Simulation summary

We ran LAK on r2SCAN geometries on an H atom (neighbours Zn at 1.66 Å (which has 3 O), Zn at 1.69 Å (3 O); nearest O at 2.78 and 2.81 Å) at an O vacancy holding one H (charge 0; as H on metal; the missing O was bonded to 1 In and 3 Zn; nearest metals Zn at 1.9 Å, Zn at 2.1 Å, Zn at 2.3 Å, In at 2.5 Å and Ga at 3.7 Å) in amorphous InGaZnO4 (cooled at 270 K/ps) (remark: a learned potential made the glass; the structure isn't a minimum in HSE06; this form is never the stable one in HSE06) and found that its integrated s spin density within the atom's PAW sphere is 0.007 electrons.
We ran HSE06 on r2SCAN geometries on an H atom (neighbours Ga at 1.58 Å (which has 4 O); nearest O at 2.60 and 2.62 Å) at an O vacancy with one H 2.1 Å away (charge 0; as H on metal; the missing O was bonded to 3 Ga; the metals nearest to the vacant site are Ga at 1.7 Å, Ga at 2.2 Å, Ga at 2.4 Å, Ga at 3.2 Å and Ga at 3.4 Å) in amorphous ternary oxide containing indium and gallium in a mole ratio of 1 to 5 (remark: a learned potential made the glass; this form is never the stable one in HSE06) and found that its integrated s spin density within the atom's PAW sphere is 0.008 electrons.
We ran HSE06 on r2SCAN geometries on an O atom (neighbours In at 2.14 Å (which has 5 O), In at 2.15 Å (3 O), Zn at 2.19 Å (5 O), In at 2.34 Å (6 O); 3.02 Å from the defect) at an O vacancy holding one H (charge 0; as H on metal; the missing O was bonded to 4 In; nearest metals In at 1.8 Å, In at 2.4 Å, In at 2.7 Å, In at 2.7 Å and Zn at 3.4 Å) in amorphous ternary oxide containing indium and zinc in a mole ratio of 5 to 1 (remark: a learned potential made the glass; it may ionize in a larger cell; this form is never the stable one in HSE06) and found that its integrated s spin density within the atom's PAW sphere is 0.004 electrons and its spin-up minus spin-down p occupancy of the atom's PAW sphere is 0.042 electrons.
We ran HSE06 on r2SCAN geometries on an In atom (neighbours O at 2.12, 2.12, 2.21, 2.22, 2.30 and 2.33 Å; nearest metal Zn at 2.97 Å; 4.78 Å from the defect) at an O vacancy with one H 2.1 Å away (charge 0; as H on metal; the missing O was bonded to 4 Zn; the metals nearest to the vacant site are Zn at 1.9 Å, Zn at 2.0 Å, Zn at 2.1 Å, Zn at 2.4 Å and Zn at 2.7 Å) in amorphous ternary oxide containing indium and zinc in a mole ratio of 1 to 5 (remark: a learned potential made the glass; it may ionize in a larger cell; this form is never the stable one in HSE06) and found that its integrated s spin density within the atom's PAW sphere is 0.005 electrons, its spin-up minus spin-down p occupancy of the atom's PAW sphere is 0.000 electrons and its d component of the site-projected spin magnetisation (PAW sphere) is 0.000 electrons.
When an H atom (neighbours In at 1.93 Å (which has 5 O), In at 2.05 Å (4 O); nearest O at 2.56 and 2.58 Å) at an O vacancy with one H 2.2 Å away (charge 0; as H on metal; the missing O was bonded to 2 In and 1 Ga; the metals nearest to the vacant site are Ga at 1.7 Å, In at 2.0 Å, In at 2.4 Å, Ga at 3.4 Å and Zn at 3.5 Å) in amorphous In-Ga-Zn-O (In:Ga:Zn = 3:1:2) is calculated with r²SCAN (remark: a learned potential made the glass; this form is never the stable one in HSE06), the integrated s spin density within the atom's PAW sphere is 0.032 electrons.
When an In atom (neighbours O at 2.09, 2.11, 2.13, 2.21 and 2.32 Å; nearest metal In at 2.99 Å; 1.93 Å from the defect) at an O vacancy with one H 3.3 Å away (charge 0; as H on metal; the missing O was bonded to 2 In, 1 Ga and 1 Zn; the metals nearest to the vacant site are In at 1.9 Å, In at 2.0 Å, In at 2.6 Å, In at 2.8 Å and Ga at 3.4 Å) in amorphous In-Ga-Zn-O (In:Ga:Zn = 2:3:1) is calculated with r²SCAN (remark: a learned potential made the glass; this form is never the stable one in HSE06), the integrated s spin density within the atom's PAW sphere is 0.028 electrons, the spin-up minus spin-down p occupancy of the atom's PAW sphere is 0.036 electrons and the d component of the site-projected spin magnetisation (PAW sphere) is 0.011 electrons.
When a Ga atom (neighbours O at 1.82, 1.82, 1.85 and 1.88 Å; nearest metal Zn at 2.88 Å; 4.63 Å from the defect) at an O vacancy holding one H (charge 0; as H on metal; the missing O was bonded to 1 Ga and 2 Zn; nearest metals Ga at 1.7 Å, Zn at 2.0 Å, Zn at 2.1 Å, Ga at 2.9 Å and Zn at 3.3 Å) in amorphous Ga-Zn oxide (Ga:Zn = 1:1) is calculated with r²SCAN (remark: a learned potential made the glass; it may ionize in a larger cell; this form is never the stable one in HSE06), the integrated s spin density within the atom's PAW sphere is 0.006 electrons, the spin-up minus spin-down p occupancy of the atom's PAW sphere is 0.005 electrons and the d component of the site-projected spin magnetisation (PAW sphere) is 0.000 electrons.
We ran LAK on r2SCAN geometries on an O atom (neighbours Zn at 1.93 Å (which has 3 O), Zn at 2.04 Å (4 O), Zn at 2.06 Å (5 O), In at 2.09 Å (5 O); 2.81 Å from the defect) at an O vacancy with one H 2.3 Å away (charge 0; as H on metal; the missing O was bonded to 1 In and 3 Zn; the metals nearest to the vacant site are Zn at 1.7 Å, Zn at 1.8 Å, Zn at 1.8 Å, In at 2.3 Å and Ga at 3.6 Å) in amorphous In-Ga-Zn-O (In:Ga:Zn = 1:1:4) (remark: a learned potential made the glass; it may ionize in a larger cell; this form is never the stable one in HSE06) and found that its integrated s spin density within the atom's PAW sphere is 0.005 electrons and its spin-up minus spin-down p occupancy of the atom's PAW sphere is 0.054 electrons.